DFT results

When Ti(SeO3)2 (Pa-3) is calculated with r2SCAN+rVV10, the shear modulus of elasticity is 30 GPa and the modulus of elasticity is 71 GPa.
We ran r2SCAN on MnGe3O8 (Cmmm) and found that its calculated VBM–CBM gap is 1.93 eV.
When rubidium thallium sulfide (RbTlS2) (R-3m) is calculated with HSE06, the calculated VBM–CBM gap is 1.65 eV.
When the NbTe3I(010) surface (C2/c) is calculated with r2SCAN+rVV10, the surface energy per unit area is 0.12 J m⁻².
When Rb8In27Sb19 (R3m) is calculated with r2SCAN+rVV10, the lattice thermal conductivity along the a axis at 300 K from the Boltzmann transport equation with r2SCAN is 0.68 W/m-K, the κph(300 K) parallel to b from the Peierls–Boltzmann equation at the r²SCAN level is 0.68 W/m-K, the r2SCAN BTE lattice thermal conductivity along c at 300 K is 0.64 W/m-K, the MFP below which phonons contribute 50% of κ_lat at 300 K (r²SCAN, BTE) is 37.4 nm, the mean κ_lat at 300 K with no phonon–isotope scattering (r2SCAN phonon BTE) is 0.66 W/m-K and the 4ph scattering rate Γ_4ph normalised by the total rate for heat-carrying modes at 300 K (BTE with r2SCAN force constants) is 16.1 %.
When Na3Li2Cu3Ti4O12 (Cmcm) is calculated with r2SCAN+U, the ρ_calc is 4.21 g/cm^3 and the ΔE vs. competing phases is 3 meV per atom.
When nitrosyl fluoride (Pnma) is calculated with HSE06, the calculated direct band gap is 4.81 eV.
When thallium molybdenum fluoride (Tl3MoF6) (R-3) (wavelength: 193) is calculated with HSE06, the HSE06 refractive index at 193 nm is 2.10 and the Δn at 193 nm (HSE06 bands) is 1.558.
When CaSc3Ge4Te4 (P4mm) is calculated with r2SCAN+rVV10, the bulk modulus B0 is 58 GPa.
We ran vdW-DF-cx on tin tungsten sulfide (Sn2WS2) (P-6m2) and found that its ρ_calc is 7.23 g/cm^3, its ΔE vs. competing phases is 98 meV per atom and its DOS at EF is 0.29 per eV per atom.
We ran r2SCAN with independent particles and HSE06's gap, at long wavelengths on CaSi2Se2 (P-3m1) and found that its long-wavelength birefringence in the independent-particle approximation is 0.080 and its long-wavelength refractive index (IPA) is 2.70.
We ran r2SCAN on magnesium platinum oxide (MgPtO3) (P21/c) and found that its lattice thermal conductivity along the a axis at 300 K from the Boltzmann transport equation with r2SCAN is 19.84 W/m-K, its κph(300 K) parallel to b from the Peierls–Boltzmann equation at the r²SCAN level is 15.18 W/m-K, its r2SCAN BTE lattice thermal conductivity along c at 300 K is 13.11 W/m-K, its MFP below which phonons contribute 50% of κ_lat at 300 K (r²SCAN, BTE) is 83.7 nm, its mean κ_lat at 300 K with no phonon–isotope scattering (r2SCAN phonon BTE) is 16.18 W/m-K and its 4ph scattering rate Γ_4ph normalised by the total rate for heat-carrying modes at 300 K (BTE with r2SCAN force constants) is 3.4 %.